* low-density a-InGaZnO₄ (4.75 g/cm³) with interstitial H: DD-PBE0 (remark: a learned potential made the glass; not checked against measurements) site-to-site standard deviation of the minimum single-hop proton migration barrier to another O, q = +1 0.28 eV
* H_O (one H on an O site) in amorphous In-Ga-Zn oxide with In:Ga:Zn = 3:2:1: r2SCAN (remark: a learned potential made the glass; not checked against measurements; in r2SCAN it would probably ionise first at some sites) site-to-site standard deviation of the minimum single-hop barrier from metal-bound H to a hydroxyl, q = +1 0.46 eV, SD over sites of the lowest one-hop barrier, H moving among the metal atoms, q = +1 0.62 eV
* O vacancy occupied by two H in amorphous In-Zn oxide with In:Zn = 1:5: HSE06 (remark: a learned potential made the glass; not checked against measurements; in r2SCAN it would probably ionise first at some sites; a larger cell would probably lower r2SCAN's barrier at most sites) site-to-site standard deviation of the minimum single-hop activation energy for 2 M–H → H₂ (q = 0) 0.25 eV
* interstitial H in amorphous In-Ga oxide (In:Ga = 2:1): HSE06 (remark: a learned potential made the glass; not checked against measurements; in r2SCAN it would probably ionise first at some sites) SD over sites of the lowest one-hop barrier, H moving among the metal atoms, q = -1 0.31 eV